compound & symmetry & case & theory & remark & result \\
\hline
gas-phase dissociative ionization e⁻ + Y(SMe)3 → Y(SMe)2 + SMe⁺ (rearranged) + 2 e⁻ & - & - & r2SCAN-D4//ωB97X-D3(BJ) & not checked against measurements & 0 K thermochemical threshold energy 11.77 eV \\
α-gallium(III) nitride & - & ($\mathrm{Ca_{Ga}}$ + $\mathrm{Ge_{Ga}}$) complex, charge +1, spin 1/2, about C1 symmetry, nucleus: Ga with 4 N at 1.92 to 1.96 Å, 1.96 Å from the atom with the most spin, the lower in isotropic coupling's size of 2 such & HSE & the isotropic part lacks core polarization & gallium-69 hyperfine parameter along the principal axis of weakest coupling -94.9 MHz; ⁶⁹Ga principal hyperfine coupling constant (second largest in magnitude) -98.0 MHz; ⁶⁹Ga principal hyperfine coupling constant (largest in magnitude) -99.8 MHz \\
an In dangling bond (backed by two As and one O) near the interface of Al2O3 on In-terminated InAs(001) & - & 0.5 Å into the InAs from interface 2, the lower cation-terminated (001) face of InAs against Al2O3, Fermi level at the VBM of InAs, against H2 molecules & HSE & one site in one model; a charge may be bound only by the small cell; not checked against measurements & defect formation energy with the hydrogen-passivated site as the starting structure, charge -1 1.50 eV \\
Si(100)-(2×1), with one Cl on each dimer atom & - & C atom (in C4H11O3P; bonded to 3 H and C) of reacted BuPO3H2 (bonded to the surface, from which Cl came loose), coverage 0.42 per nm² & HSE06 ΔSCF on r2SCAN+rVV10 geometries & not checked against measurements; other products may be lower & core-level C 1s binding-energy shift (relative to C bonded to 3 H and C in gaseous BuPO3H2) -0.40 eV \\
monoclinic HfO2 & P21/c & Lu on Hf's site next to interstitial Cu, charge +1, spin 1/2, about C1 symmetry, nucleus: O with 1 Cu at 1.90 Å, 2 Hf at 2.13 to 2.15 Å and 1 Lu at 2.28 Å, 1.9 Å from the atom with the most spin & DD-PBE0 on HSE06 geometries & - & isotropic hyperfine parameter a for ¹⁷O -30.2 MHz; anisotropic ¹⁷O hyperfine coupling constant b (A∥ = a + 2b) -16.9 MHz; ¹⁷O quadrupolar coupling constant C$_{Q}$ -3.88 MHz; spin density integrated over the atom's Voronoi cell 0.093 electrons \\
amorphous In-Ga-O with In:Ga = 3:1 & - & In atom (bonded to 5 O; 3.51 Å from the defect) at an O vacancy holding one H (charge +1; as H on metal; the missing O was bonded to 3 In and 1 Ga; nearest metals Ga at 1.8 Å, In at 2.2 Å, In at 2.3 Å, In at 2.8 Å and Ga at 3.4 Å) & LAK on r2SCAN geometries & such values missed their lab check, which had only other elements; a learned potential made the glass & C_Q(¹¹⁵In) 173 MHz \\
N on O's site near the interface of amorphous Al2O3 on amorphous In3GaZn2O8 & - & 0.1 Å into the amorphous In3GaZn2O8 from interface 1, at a site bonded to 1 Al + 1 Ga + 1 In & HSE & one site in one model & M$_{tot}$ (spin) for charge state -1 0.00 Bohr magnetons; nearest-neighbour distance of the N atom (N–Ga), q = -1 1.866 Å; IAO partial charge on N (charge state -1) -0.97 e \\
amorphous In-Zn-O with In:Zn = 5:1 & - & O atom (bonded to 3 In and 1 Zn; 1.63 Å from the defect) at an O vacancy holding two H (charge 0; as two H on metals; the missing O was bonded to 3 In; nearest metals In at 1.8 Å, In at 2.2 Å, In at 2.3 Å, In at 3.1 Å and In at 3.3 Å) & HSE06 on r2SCAN geometries & such values missed their lab check; a learned potential made the glass; includes a lasting rearrangement of the glass & oxygen-17 quadrupolar coupling C_Q -2.52 MHz \\
rutile titania & P4$_{2}$/mnm & ($\mathrm{Al_{Ti}}$ + $\mathrm{Mg_{Ti}}$) complex, charge 0, spin 1/2, about C1 symmetry, nucleus: Ti with 6 O at 1.79 to 2.23 Å, 2.23 Å from the atom with the most spin & r2SCAN on HSE06 geometries & a lower, rearranged state exists; in a test radical the isotropic part was over 25% off the all-electron value & ⁴⁷Ti Fermi contact term a$_{iso}$ 1.37 MHz; A$_{dip}$(⁴⁷Ti) (A∥ = A$_{iso}$ + 2A_dip) -0.07 MHz \\
corundum (aluminium oxide) & - & ($\mathrm{N_{O}}$ + $\mathrm{Si_{Al}}$) complex, charge -1, spin 1/2, about C1 symmetry, nucleus: N with 1 Si at 1.68 Å and 3 Al at 1.85 to 1.96 Å, part of the defect, 1.68 Å from the atom with the most spin & HSE & this charge is never the stable one & ¹⁴N A-tensor eigenvalue of smallest magnitude 17.9 MHz; intermediate-magnitude principal value of the ¹⁴N hyperfine tensor 18.0 MHz; ¹⁴N hyperfine A-tensor eigenvalue with the largest absolute value 25.2 MHz; core contribution to A$_{iso}$(¹⁴N) -1.70 MHz \\
single Sr atom on freestanding 1T-PtSe$_{2}$ monolayer with one Se vacancy in the top Se layer & - & where it lands from above & r2SCAN+rVV10 & - & Bader charge of Sr 1.52 e; Hirshfeld spin moment of Sr 0.12 Bohr magnetons; total magnetization 2 Bohr magnetons; nearest-neighbor Sr–Pt distance 3.00 Å \\
gas-phase ion-pair formation e⁻ + Mn(OH)(acac) → Mn(acac)⁺ + OH⁻ + e⁻ & - & acac: acetylacetonato & PBE0-D3(BJ)//ωB97X-D3(BJ) & not checked against measurements & 0 K thermochemical threshold energy 8.86 eV \\
amorphous phase of In-Ga-Zn-O with 1:2:1 cation stoichiometry & - & O atom (of a hydroxyl; neighbours Zn at 2.06 Å (which has 4 O), In at 2.20 Å (6 O), In at 2.32 Å (6 O); H at 0.983 Å; 0.98 Å from the defect) at interstitial H (charge +1; as a hydroxyl; nearest metals Zn at 2.4 Å, Ga at 2.4 Å, In at 2.6 Å, In at 2.6 Å and In at 2.7 Å) & r²SCAN & such values missed their lab check; a learned potential made the glass & oxygen-17 quadrupolar coupling C_Q -4.93 MHz; electric field gradient asymmetry parameter 0.53 \\
Si-N bond breaking by H$_{3}$PO$_{4}$(aq) in SiCN modeled as a SiF$_{3}$-NHCH$_{3}$ cluster & - & 3 further explicit waters, etchant at 1 mol/L, associative path & PBE0-D3(BJ)/SMD//B3LYP-D4 & this method missed its lab check & ΔG(separated reactants → reactant complex) at 25 °C 25.9 kJ mol⁻¹; relative free energy ΔG of the adduct IM1 at 25 °C (separated reactants taken as zero) 10.1 kJ mol⁻¹; Gibbs free energy of TS2 (2 H transfers) relative to the separated reactants at 25 °C 11.9 kJ mol⁻¹; Gibbs free energy of the second intermediate (adduct) relative to the separated reactants at 25 °C -47.9 kJ mol⁻¹; ΔG(TS3, Si–O formation) vs. separated reactants at 25 °C -27.6 kJ mol⁻¹; Gibbs free energy change for forming the third intermediate (adduct) from the isolated reactants at 25 °C -58.8 kJ mol⁻¹ \\
gas-phase protonolysis TS for RuCl2(CO)3 + N2H4 → Ru(NH2NH)Cl(CO)3 + HCl & - & step 2 of the 2-step path with 2S+1 = 1 & ωB97X-D3(BJ) & - & separation of the hydrogen and chlorine atoms between which the reaction forms a bond 1.28 Å; H–Cl Mayer BO (bond made in the reaction) 0.95 \\
amorphous In-Zn oxide (In:Zn = 1:2) & - & In atom (with a share of the trapped electrons; neighbours O at 2.16, 2.17, 2.22 and 2.34 Å; nearest metal Zn at 2.80 Å; 1.85 Å from the defect) at an O vacancy holding one H (charge -1; as H on metal; the missing O was bonded to 2 In and 2 Zn; nearest metals In at 1.9 Å, Zn at 2.1 Å, Zn at 2.1 Å, In at 2.2 Å and Zn at 3.5 Å) & LAK on r2SCAN geometries & such values missed their lab check, which had only other elements; a learned potential made the glass; it may ionize in a larger cell; metals trap two of the electrons, and in HSE06 such forms are almost never as stable as charge +1 & C_Q(¹¹⁵In) 186 MHz; electric field gradient asymmetry parameter 0.71 \\
a single Ti adatom on monolayer WSe2 under 1.5% of biaxial tension & - & - & transition-state theory on r2SCAN+rVV10 & this method missed its lab check on barriers & hopping rate per path in the easiest direction at 25 °C 2.3e+07 s⁻¹; hopping rate per path in the easiest direction at 100 °C 3.5e+08 s⁻¹; hopping rate per path in the easiest direction at 250 °C 7.7e+09 s⁻¹; hopping rate per path in the easiest direction at 400 °C 4.3e+10 s⁻¹ \\
rutile TiO$_{2}$ supercell (16 formula units) with 1 In and 1 P substituting for Ti atoms & - & lowest arrangement found, stress-free, space group Cm, the ideal rutile cell's axes a ≤ b, single domain at 0 K and fixed strain & r2SCAN+rVV10 with PBEsol's Born charges and ε∞ & this method missed its lab check; the cell is polar, so this may be a frozen ferroelectric's response; undoped rutile TiO2 comes out much too soft & minimum eigenvalue of the total (electronic + ionic) dielectric tensor 113; intermediate principal component of the diagonalized static dielectric tensor 143; largest eigenvalue of the static dielectric tensor 367 \\
(0001)-oriented wurtzite-phase ZnO, surface-hydroxylated to 5.6 bridging OH groups/nm² & - & surface O atom (bonded to H and Zn, and to B of the adsorbate; donating an H bond to O; 0.6 Å above the adsorbate-free surface's top heavy atom) beside reacted B2H6 (rearranged), coverage 0.92 per nm² & r2SCAN on r2SCAN+rVV10 geometries & the slab has an unscreened polarization field; other products may be lower & ground-state Bader charge of O -1.47 e; net Bader charge of the core-ionized oxygen atom, core-hole charge included -0.87 e \\
Si$_{3}$N$_{4}$ (amorphous, surface NH$_{2}$: 4.3 nm⁻², surface NH: 4.3 nm⁻²) & - & band of the antisymmetric N-H stretch of NH2 bonded to Si (the lower in wavenumber of 2 such; one mode per cell) at the reacting site after the step N-H* + SiMe3(NMe2) → N-SiMe3* + HNMe2, 1.2 nm² cell & rev-vdW-DF2 & one small patch, and a learned potential made the glass; the product may have lower forms & average interatomic distance in the bonds that stretch 1.025 Å \\
CH$_{3}$CH$_{2}$I(ads) → CH$_{3}$CHI(ads) + H(ads) on Ir(111) at a CH$_{2}$CHCH$_{2}$ precoverage of 2.9 nm⁻² & - & 1.03 nm² cell & harmonic transition-state theory on r2SCAN+rVV10//rev-vdW-DF2 & the same calculation in rev-vdW-DF2 missed its lab check on clean surfaces' barriers; the layer rearranges into a higher form than its reference, and a lower one may exist; any barrier to entering the layer is left out & log10 of the reactive sticking coefficient at 300 °C, neglecting site blocking by the layer -3.9 \\
V2N & P-31m & Y migration by the vacancy mechanism, on V's site, paired with a vacancy of V & RPBE on r2SCAN geometries & not checked against measurements; activation energies built on it missed their lab check & E$_{m}$ along [001] 3.03 eV; upper limit on the migration energy for diffusion in all three dimensions 3.17 eV; highest transition-state energy among the impurity hops, referenced to the ground-state impurity–vacancy complex 1.52 eV \\
ZrO$_{2}$(-111) (monoclinic, clean surface) & - & ordered monolayer of the amine C6H7N (R-NH2 → RNH2*, R = phenyl), 2.25 molecules per nm², 1 per cell & r2SCAN+rVV10 on rev-vdW-DF2 geometries & not checked against measurements & average reaction energy per adsorbate (uncoated surface and gas as reference, negative = favourable) -1.67 eV \\
bilayer of H-MoSeTe (Te-Mo-Se from the bottom) on H-MoSeTe (Se-Mo-Te from the bottom) midway between AbA BaB and AbA CbC stacking & - & sites lettered from the bottom, anions in capitals & HSE06-D3(BJ) on r2SCAN+rVV10 geometries & not checked against measurements; sensitive to the layer spacing, which this method didn't relax & relative energy with respect to AbA BaB stacking 73.58 meV per unit cell \\
InGaZnO$_{4}$ (indium gallium zinc oxide) & P2/m & ($\mathrm{Si_{Ga}}$ + $\mathrm{V_{In}}$) complex, with its cations ordered, on the In site with 6 O neighbours at a mean 2.19 Å, net spin 1 μB at charge -1 and 0 μB at charge -2 & r2SCAN + one-dimensional multiphonon theory with HSE06 coupling & such values missed their lab check badly, and real capture can be far faster & electron capture cross section by direct multiphonon emission at 300 K for the defect in charge state -1 3.9e-21 cm² \\
clean Pd(111) & - & Cl atom (bonded to Hf) of intact adsorbed HfCl4, coverage 0.95 per nm² & r2SCAN+rVV10 & - & internuclear distance of the chlorine-hafnium bond 2.35 Å; height h above the top non-H atom of the adsorbate-free slab 4.6 Å \\
amorphous Ga-Zn-O with Ga:Zn = 5:1 & - & Ga atom (with a share of the trapped electrons; neighbours O at 1.87, 1.97 and 2.02 Å; nearest metal Ga at 2.54 Å; 1.78 Å from the defect) at an O vacancy holding one H (charge -1; as H on metal; the missing O was bonded to 2 Ga and 1 Zn; nearest metals Ga at 1.4 Å, Ga at 1.8 Å, Zn at 2.8 Å, Ga at 3.2 Å and Ga at 3.3 Å) & r2SCAN ΔSCF & not checked against measurements; a learned potential made the glass; metals trap two of the electrons; without the cell's charged background, about 0.2 eV higher per unit of positive charge & Ga 2p core-level binding energy shift relative to the Ga average in the defect-free film -0.45 eV \\
clean Al(111) & - & band of the antisymmetric deformation of CH3 bonded to N (4 modes per cell) at the reacting site after the step SiMe3* → SiMe2* + Me* (earlier: SiMe3(NMe2) dissociates at its bond to NMe2), 1.1 nm² cell & GGA-PBEsol & such values missed their lab check in r2SCAN+rVV10; the product may have lower forms & ω$_{harm}$ (intensity-weighted mean) 1409 cm⁻¹ \\
amorphous phase of In-Ga-Zn-O with 4:1:1 cation stoichiometry & - & In atom (bonded to 6 O; 3.11 Å from the defect) at interstitial H (charge -1; as a hydroxyl; nearest metals Zn at 2.4 Å, In at 2.5 Å, Zn at 2.7 Å, In at 2.8 Å and In at 3.0 Å) & r²SCAN & not checked against measurements; a learned potential made the glass; it may ionize in a larger cell; metals trap two of the electrons, and in HSE06 such forms are almost never as stable as charge +1; without the cell's charged background, about 0.2 eV higher per unit of positive charge; with the core hole its sign may differ & In 1s XPS binding energy shift (initial-state approximation) referenced to the mean of all In sites in the defect-free film 0.04 eV; defect-induced initial-state shift in the In 1s binding energy of the same atom -0.31 eV \\
gas-phase dissociative ionization e⁻ + SiCl(NMe2)2 → Si(NMe2)2 + Cl⁺ + 2 e⁻ & - & - & CCSD(T)//ωB97X-D3(BJ) & not checked against measurements & 0 K thermochemical threshold energy 15.73 eV \\
amorphous-phase Ga$_{2}$O$_{3}$ & - & Ga atom (with a share of the trapped electrons; neighbours O at 1.81, 1.92 and 1.95 Å; nearest metal Ga at 2.45 Å; 4.79 Å from the defect) at interstitial H (charge -1; as a hydroxyl; nearest metals Ga at 2.4 Å, Ga at 2.5 Å, Ga at 2.7 Å, Ga at 2.9 Å and Ga at 3.2 Å) & HSE06 on r2SCAN geometries & such values missed their lab check; a learned potential made the glass; metals trap two of the electrons; includes a lasting rearrangement of the glass & C_Q (e²qQ/h) of ⁷¹Ga 25.0 MHz; electric field gradient asymmetry parameter 0.68 \\
4H-SiC & P63mc & As on Si's site next to Cl on C's site, in its lowest form at each charge & DD-r2SCAN & not checked against measurements & charge-state transition level (+1/0) referenced to the VBM 2.66 eV; d(E$_{T}$ − E$_{V}$)/dp, +1/0 level 6 meV/GPa; pressure coefficient of E$_{C}$ − ε(+1/0) -3 meV/GPa \\